1. rhombohedral Ti2W5 (R-3m, No. 166), (10-11) slab, top layer Ti, then W: r²SCAN vacuum work function 3.82 eV
2. alpha-cuprous aluminum tetrachloride, Cl self-interstitial, optimal growth conditions for forming the defect: r2SCAN with HSE06 band edges (remark: further charges may be stable) formation energy (EF = Eg/2) 0.91 eV
3. MnCo5Al4 (P4/mmm), (110) surface, ending in MnCo5Al4 over MnCo5Al4: r²SCAN vacuum work function 4.92 eV
4. orthorhombic BaLaCuSe3 (Pnma, No. 62), (001) slab, top layer Ba, then Se, from the bulk band edges: HSE06 electron affinity χ 1.48 eV
5. orthorhombic distrontium silicide, (100) slab, top layer Sr, then Sr, from the bulk band edges: HSE06 E_vac − E_VBM 2.32 eV
6. rhombohedral Ga3O3(PO4) (R3m, No. 160), Zn atom occupying a Ga lattice site: r2SCAN with HSE06 band edges (remark: further charges may be stable) number of unpaired spins in charge state 0 1, number of unpaired spins in charge state -1 0.00
7. tetragonal V5S4 (I4/m, No. 87), neutral missing vanadium atom, Wyckoff site 8h, x = 0.3, y = 0.38, z = 0, vanadium-rich growth: r²SCAN energy of formation with atoms fixed at their unrelaxed positions 1.12 eV, change in total magnetization 2.7 Bohr magnetons
8. HfSnSi2O7 (C2), N on O's site, site 2b at 0 0.63 0.5: DD-RSH-CAM (+/-) CTL above the VBM 2.05 eV, (+/-) CTL below the CBM 3.13 eV
9. orthorhombic CsPbBr3 (Pnma), (001) surface, ending in 2 Br over Br, from the bulk band edges: HSE06 electron affinity χ 3.16 eV
10. In6TeO12 (R-3), F on O's site, site 18f at 0.02 0.22 0.4: r2SCAN with HSE06 band edges (remark: further charges may be stable) (+/0) CTL above the VBM 2.86 eV, (+/0) CTL below the CBM 0.01 eV
11. SrPd2Si2 (I4/mmm), (103) surface, ending in Pd over Si: r²SCAN surface energy γ 0.91 J m-2
12. rhombohedral La3BiO6 (R-3, No. 148), (21-34) slab, top layer LaO2, then La, from the bulk band edges: r²SCAN electron affinity χ 0.59 eV
13. triclinic ordered Hf0.75Zr0.25O2 (P-1, No. 2), Zr self-interstitial: r2SCAN with HSE06 band edges (remark: further charges may be stable) (+/0) CTL above the VBM 4.22 eV, (+/0) CTL below the CBM 1.29 eV, (0/2-) CTL above the VBM 5.12 eV, (0/2-) CTL below the CBM 0.39 eV
14. tetragonal strontium tungstate, (101) slab, top layer Sr, then O, from the bulk band edges: HSE06 E_vac − E_VBM 6.83 eV
15. CaLaPtCu (Amm2), (100) surface, ending in half a plane of CaPt over LaCu: r²SCAN average surface stress (fxx + fyy)/2 (positive in tension) 0.7 N/m
16. monoclinic AsSe2 (C2, No. 5), (001) slab, top layer Se, then Se and As, from the bulk band edges: r2SCAN+rVV10 electron affinity χ 3.96 eV